Computed values

formula & space group & system & functional & remark & ¹⁰¹Ru isotropic hyperfine constant [MHz] & ¹⁰¹Ru anisotropic hyperfine constant b (A∥ = a + 2b) [MHz] \\
\hline
tetragonal strontium titanium oxide & I4/mcm & substitutional ruthenium on the titanium site (RuTi), charge -1, spin 1/2, about C4h symmetry, nucleus: Ru with 6 O at 1.99 to 2.03 Å, part of the defect and with the most spin & DD-PBE0 on HSE06 geometries & transition-metal guests' couplings missed their lab check; some of the distortion may be the host's own; the orbital term is left out, and may be large & 76.0 & 34.6 \\